With GFN1-xTB (tight binding), we obtain for Sb substituting for Pt (site 2 of 3) in PtS (P42/m) (1 in 16) a theoretical gap between filled and empty levels of 0.000 eV.

With DD-r2SCANH, we obtain for a Ti dopant on a Mo site in scheelite-type strontium molybdate (I4_1/a) (1 out of 4) a theoretical gap between filled and empty levels of 3.631 eV, a net spin moment of the cell of 2 μB and a largest spin moment on one atom of 0.804 μB.

With LDA, we obtain for titanium trisulfide (P2_1/m) a theoretical gap between filled and empty levels of 0.142 eV.

With HSE06, we obtain for P substituting for Se (next to 2 Ge, 3 Li and 1 Zr) in Li2GeZrSe4 (P2/m) (12.5% P) a theoretical gap between filled and empty levels of 0.000 eV.

Calculations on Br substituting for Se in MoSSe (Pnnm) (1 in 8) with LC-ωPBE yield a theoretical gap between filled and empty levels of 4.267 eV, a net spin moment of the cell of 1 μB and a largest spin moment on one atom of 0.759 μB.

Calculations on Cd substituting for Ga (6-fold site) in Ga2GeO5 (Pnnm) (1 in 8) with HSE06 yield a theoretical gap between filled and empty levels of 0.000 eV.

Calculations on a Bi dopant on a Sn site in Ba2ZrSnO6 (Fm-3m) (1 out of 4) with HSE06 yield a theoretical gap between filled and empty levels of 0.000 eV.

With LDA, we obtain for the neutral Cd self-interstitial in Cd7HgS6Te2 (P3m1) (48-atom host supercell) a theoretical gap between filled and empty levels of 0.000 eV.

Calculations on a neutral Sb vacancy (site 1 of 2) in Ga7P2As3Sb2 (P1) (28-atom cell) with PBEsol yield a theoretical gap between filled and empty levels of 0.000 eV.

With rVV10, we obtain for an Ir dopant on a Ge site in Ge2As2Te5 (P-3m1) (1 out of 8) a theoretical gap between filled and empty levels of 0.000 eV.

With HSE06, we obtain for In substituting for Cd (site 1 of 8) in Cd4S3Se (R3m) (1 in 24) a theoretical gap between filled and empty levels of 0.000 eV.

Calculations on a neutral Se vacancy defect in W2SeTe3 (P-6m2) (48-atom host supercell) with TM yield a theoretical gap between filled and empty levels of 0.051 eV.